r2SCAN predicts that t-HfO2:Lu (P42/nmc) with 6.25% Lu on the cation sublattice and 1.56% charge-compensating V_O on the O sublattice (stress-free, one quasi-random Hf30Lu2O63 cell) (remark: the same calculation in r2SCAN+rVV10 missed its lab check; the tetragonal cell is distorted, and is tetragonal only on average; functionals disagree widely) has a mean static permittivity (at fixed strain) of 37.2, a lowest principal static permittivity (at fixed strain) of 20.1, a middle principal static permittivity (at fixed strain) of 37.8 and a highest principal static permittivity (at fixed strain) of 53.6. r²SCAN+rVV10 with PBEsol's Born charges and ε∞ gives the rutile modification of TiO2 ((110) film at -1% biaxial strain, space group Imma, the ideal rutile cell's axes a ≤ b, single domain at 0 K and fixed strain) (remark: this method missed its lab check; undoped rutile TiO2 comes out much too soft) a mean static permittivity of 175, a static permittivity normal to the film of 213, a static permittivity along a of 155, a static permittivity along b of 155 and a static permittivity along c of 213. PBEsol gives ZrO2:Gd (6.25 cat%) in the monoclinic P21/c phase with compensating V_O on 1.56% of sites (clamped to the polar phase's (001) plane at +1% biaxial strain, in its own lowest orientation, one quasi-random Zr30Gd2O63 cell) (remark: not checked against measurements) a mean static permittivity (at fixed strain) of 20.9, a static permittivity normal to the film (at fixed strain, with its long axis along the film's normal and its twofold axis in the film's plane) of 17.6, a mean optical permittivity of 5.23, a lowest principal static permittivity (at fixed strain) of 17.3, a middle principal static permittivity (at fixed strain) of 22.3 and a highest principal static permittivity (at fixed strain) of 23.2. PBEsol predicts that t-Hf0.5Zr0.5O2:Ba (P42/nmc) with 3.12% Ba on the cation sublattice and 1.56% charge-compensating V_O on the O sublattice (clamped to the polar phase's (001) plane at +2% biaxial strain, in its own lowest orientation, one quasi-random Zr16Hf15BaO63 cell) (remark: the same calculation in r2SCAN+rVV10 missed its lab check; the tetragonal cell is distorted, and is tetragonal only on average) has a mean static permittivity (at fixed strain) of 40.4, a static permittivity normal to the film (at fixed strain, with its fourfold axis in the film's plane) of 46.6, a lowest principal static permittivity (at fixed strain) of 23.7, a middle principal static permittivity (at fixed strain) of 46.6 and a highest principal static permittivity (at fixed strain) of 51.0. r2SCAN predicts that monoclinic (P21/c) ZrO2 with Al on 6.25% of the cation sites and compensating vacancies on 1.56% of the O sites (clamped to the polar phase's (001) plane at +3% biaxial strain, in its own lowest orientation, one quasi-random Zr30Al2O63 cell) (remark: not checked against measurements) has a mean static permittivity (at fixed strain) of 19.6, a static permittivity normal to the film (at fixed strain, with its long axis in the film's plane and its twofold axis in the film's plane) of 21.4, a mean optical permittivity of 4.71, a lowest principal static permittivity (at fixed strain) of 16.8, a middle principal static permittivity (at fixed strain) of 20.2 and a highest principal static permittivity (at fixed strain) of 21.9. LDA gives Hf0.5Zr0.5O2:Ce (Pca2₁, Ce on 6.25% of cation sites) ((001) film at +3% biaxial strain, one quasi-random Hf15Zr15Ce2O64 cell) (remark: not checked against measurements) a mean static permittivity (at fixed strain) of 27.7, a static permittivity normal to the film (at fixed strain) of 27.6, a mean optical permittivity of 5.51, a static permittivity along the long axis a (at fixed strain) of 23.2, a static permittivity along b (at fixed strain) of 32.3 and a static permittivity along the polar axis c (at fixed strain) of 27.6. r²SCAN+rVV10 gives polar orthorhombic (Pca21) HfO2 with Ti on 12.5% of the cation sites ((111) film at -2% biaxial strain, one quasi-random Hf28Ti4O64 cell) (remark: not checked against measurements) a mean static permittivity (at fixed strain) of 22.9, a static permittivity normal to the film (at fixed strain) of 24.8, a mean optical permittivity of 5.03, a static permittivity along the long axis a (at fixed strain) of 20.5, a static permittivity along b (at fixed strain) of 24.6 and a static permittivity along the polar axis c (at fixed strain) of 23.6. LDA predicts that perovskite-type LaAlO3 ((001) film at -1% biaxial strain, space group I4/mcm, pseudocubic axes a ≤ b, single domain at 0 K and fixed strain) (remark: not checked against measurements) has a mean static permittivity of 24.2, a static permittivity normal to the film of 25.7, a static permittivity along a of 23.5, a static permittivity along b of 23.5 and a static permittivity along c of 25.7.